LiCo3C (Pm-3m) by LDA => density of states within about 0.2 eV of the Fermi level 1.041 states/eV per atom, spin polarisation near the Fermi level -77.11 %, largest spin moment on one atom 0.696 μB
Mo2PtS6 (C2/m), pressure: 6 GPa by HISS => density of states within about 0.2 eV of the Fermi level 0.212 states/eV per atom
ScNiCr2O6 (R3) by r²SCAN => density of states within about 0.2 eV of the Fermi level 0.449 states/eV per atom, spin polarisation near the Fermi level 100 %, largest spin moment on one atom 2.645 μB
MnNbO3 (R-3c) by LDA => density of states within about 0.2 eV of the Fermi level 0.451 states/eV per atom, spin polarisation near the Fermi level -47.32 %, largest spin moment on one atom 4.167 μB
Ca2NbO4 (I4/mmm) by HSE => density of states within about 0.2 eV of the Fermi level 0.303 states/eV per atom
Mo2As3 (C2/m), +2% [001] uniaxial strain by r²SCAN => density of states within about 0.2 eV of the Fermi level 0.356 states/eV per atom, energy relative to the unstrained cell 3.051 meV/atom, uniaxial stress, positive in tension 3.004 GPa
PdAg2Zn2 (R-3m) by r2SCAN+SOC => density of states within about 0.2 eV of the Fermi level 0.228 states/eV per atom
NaInAs (C2/m), +1% biaxial strain in the (001) plane by BLYP => density of states within about 0.2 eV of the Fermi level 0.087 states/eV per atom
HfTaW2Si4 (Pmmm) by r²SCAN => density of states within about 0.2 eV of the Fermi level 0.499 states/eV per atom
Sc3Au2Hg (P4/mmm) by HSE12s => density of states within about 0.2 eV of the Fermi level 0.459 states/eV per atom
Ir3AgCu2 (P3m1) by TPSS => density of states within about 0.2 eV of the Fermi level 0.831 states/eV per atom
Fe6GaCd (P4/mmm) by GGA-PBEsol => density of states within about 0.2 eV of the Fermi level 0.723 states/eV per atom, spin polarisation near the Fermi level -35.86 %, largest spin moment on one atom 2.548 μB
Ca2IrZnC (P4/mmm), pressure: 20 GPa by MGGAC => density of states within about 0.2 eV of the Fermi level 0.418 states/eV per atom
Sn4SiGe3 (R3m) by SCAN => density of states within about 0.2 eV of the Fermi level 0.112 states/eV per atom
L12 ScIr3, pressure: 2 GPa by GGA-PBEsol => density of states within about 0.2 eV of the Fermi level 1.012 states/eV per atom, mean Fermi velocity 4.061 10⁵ m/s, shear modulus (Hill average) 131.4 GPa, Young's modulus (Hill average) 341.5 GPa, elastic constant C11 384.8 GPa, elastic constant C12 233.3 GPa
TiFe4Ir (F-43m), -1.2% [001] uniaxial strain by r²SCAN (remark: doubtful) => density of states within about 0.2 eV of the Fermi level 0.848 states/eV per atom, spin polarisation near the Fermi level -58.65 %, largest spin moment on one atom 2.707 μB, orbital moment of the most magnetic element 0.083 μB, energy relative to the unstrained cell 1.083 meV/atom, uniaxial stress, positive in tension -2.344 GPa
AmOBr, sheet, +0.75% biaxial strain in its plane by r²SCAN (remark: doubtful) => density of states within about 0.2 eV of the Fermi level 0.478 states/eV per atom, spin polarisation near the Fermi level 100 %
SrCu3 (R-3m) by PBEsol+D3(BJ) => density of states within about 0.2 eV of the Fermi level 0.393 states/eV per atom, mean Fermi velocity 6.351 10⁵ m/s
TiMoTaC3 (P3m1), pressure: 4 GPa by HSE => density of states within about 0.2 eV of the Fermi level 0.251 states/eV per atom
BaTl4Sb2 (C2/m) by r²SCAN => density of states within about 0.2 eV of the Fermi level 0.347 states/eV per atom
Mg2LaSmCu4 (P-6m2) by GGA-PBEsol (remark: doubtful) => density of states within about 0.2 eV of the Fermi level 1.694 states/eV per atom
Sc4PdAg3 (P4/mmm) by rev-vdW-DF2 => density of states within about 0.2 eV of the Fermi level 0.847 states/eV per atom
Ga3AlN2As2 (P3m1) by r2SCAN+SOC => density of states within about 0.2 eV of the Fermi level 0.065 states/eV per atom
YCo (P6_3/mmc) by GGA-PBEsol => density of states within about 0.2 eV of the Fermi level 0.590 states/eV per atom, mean Fermi velocity 4.525 10⁵ m/s, spin polarisation near the Fermi level 2.85 %, largest spin moment on one atom 0.723 μB